Simulation summary

| compound | system | theory | remark | result |
|---|---|---|---|---|
| corundum (aluminium oxide) | defect pair of magnesium replacing aluminum and magnesium replacing aluminum, charge +1, spin 3/2, about C1 symmetry, nucleus: O with 4 Al at 1.87 to 2.03 Å, 3.84 Å from the atom with the most spin | r2SCAN on HSE06 geometries | the ground state is unsure | quadrupole coupling eQVzz/h of ¹⁷O 1.19 MHz; net spin on the atom (in its Voronoi cell) 0.095 electrons |
| Pt in place of one Ni atom 5.2 Å below the ferromagnetic Ni(100) surface | - | BEEF-vdW on rescaled rev-vdW-DF2 geometries | the same calculation in rev-vdW-DF2 missed its lab check on pure metals | substitution energy (Pt taken from solid Pt, Ni returned to ferromagnetic solid Ni) -0.13 eV |
| reaction Rh(acac)(cod)* → Rh(cyclo[CH2CH2CHCHCH2CHCHCH])(acac)* + H* on Rh(211) precovered with 11.2 H per nm² | 1.78 nm² cell, acac: acetylacetonate, cod: 1,5-cyclooctadiene | r2SCAN+rVV10//rev-vdW-DF2 | the same calculation in rev-vdW-DF2 missed its lab check on clean surfaces' barriers; any barrier to entering the layer is left out; the slab's lower magnetic state isn't used | energy of the transition state relative to the gas-phase reactant -2.04 eV |
| 4H-carborundum | molybdenum interstitial, 4H, neutral charge state | HSE06 (partly with r2SCAN force constants) + T-matrix | not checked against measurements; from a small supercell, whose images affect the defect strongly | lowest resonant phonon-scattering frequency (sharp or broad, from the scattering phase shifts) 6.3 THz |
| gas-phase dissociative electron attachment e⁻ + Mg(NHMe)(NEtMe) → Mg(NEtMe) + NHMe⁻ | - | ωB97M-V//ωB97X-D3(BJ) | not checked against measurements | thermochemical threshold energy at 0 K 2.87 eV |
| gaseous Ru(acac)2(CO) | name: bis(acetylacetonato)(carbonyl)ruthenium | binary-encounter-Bethe (BEB) theory on Hartree-Fock orbitals with an ωB97M-V threshold | not checked against measurements | total electron-impact ionization cross section at 8 eV 0.102 Å² |
| amorphous Ga-Zn-O with Ga:Zn = 5:1 | O atom (bonded to 3 Ga; 3.58 Å from the defect) at an O vacancy (charge +2; the missing O was bonded to 3 Ga; nearest metals Ga at 2.0 Å, Ga at 2.2 Å, Ga at 2.2 Å, Ga at 3.1 Å and Ga at 3.6 Å) | r2SCAN | such values missed their lab check; a learned potential made the glass; the sign means little, as η is near 1 | quadrupole coupling C_Q of ¹⁷O -3.81 MHz; field-gradient asymmetry η 0.92 |
| gas-phase abstraction Ru(C2H5)Cp(CO)2 + O → Ru(CH3CH)Cp(CO)2 + OH | - | r2SCAN-D4 on a saddle from the learned potential OrbMol-v2 | not checked against measurements; DFT didn't confirm this saddle | transition-state electronic energy relative to the separated reactants (triplet path, step 2 of 2) -59.4 kJ/mol |